Simulation summary

We ran HSE on BiCuO3 (001) (space group P2_1/c, No. 14) (12.6 Å film) and found that its E_vac − E_CBM is 4.43 eV.
When Mg2CaS3 (10-10) (space group P-3m1, No. 164) (9.8 Å film) is calculated with GGA-PBEsol, the E_vac − E_CBM is 3.51 eV.
When V2InYO8 (100) (space group I-4m2, No. 119) (10.5 Å film) is calculated with r2SCAN+D3(BJ)-ATM, the E_vac − E_CBM is 4.65 eV.
When RbSbTe2 (11-20) (space group R3m, No. 160) (4.4 Å film) is calculated with HISS, the E_vac − E_CBM is 2.22 eV.
When ordered Hg0.5Zn0.5S (100) (space group Pmn2_1, No. 31) (9.8 Å film) is calculated with LDA, the E_vac − E_CBM is 4.86 eV.
We ran HISS on ScSe2 (001) (space group C2/m, No. 12) (15.7 Å film) and found that its E_vac − E_CBM is 4.04 eV.
When TlLu2F7 (100) (space group Cmmm, No. 65) (10.3 Å film) is calculated with HISS, the E_vac − E_CBM is 2.06 eV.
We ran r²SCAN on Cd2MgTe3 (010) (space group Cc, No. 9) (6.9 Å film) and found that its E_vac − E_CBM is 3.35 eV.
When K2S2O5 (010) (space group P2_1/m, No. 11) (6.1 Å film) is calculated with LDA, the E_vac − E_CBM is 2.23 eV.
We ran GGA-PBEsol on In2S2Se (001) (space group C2/c, No. 15) (11.9 Å film) and found that its E_vac − E_CBM is 5.49 eV.
We ran PBEsol+D3 on the (11-20) surface of GaAl3P2As2 (space group P3m1) (9.8 Å film) and found that its E_vac − E_CBM is 3.97 eV.
When a sheet of Bi5SbSe3Te6 (space group Cm, No. 8) (2 layers) is calculated with rev-vdW-DF2 (remark: doubtful), the E_vac − E_CBM is 5.04 eV.